Computed values

DFT (r2SCAN) run on TiAl3 (I4/mmm), B_i diffusion, at the highest saddle for diffusion in three dimensions, B next to 5 Al and 1 Ti, host Al displaced off the lattice sites finished: shortest B-Al interatomic distance = 2.01 angstrom, shortest B-Ti interatomic distance = 2.05 angstrom, off-centre distance of boron from the closest ideal aluminum site (vacated) = 1.01 angstrom, B jump distance = 3.40 angstrom
DFT (r2SCAN) run on CuAl2 (I4/mcm), interstitial B, most stable site, B next to 5 Al and 2 Cu finished: shortest B-Al interatomic distance = 2.00 angstrom, shortest B-Cu interatomic distance = 2.34 angstrom, distance from B to the nearest ideal Al lattice site = 1.42 angstrom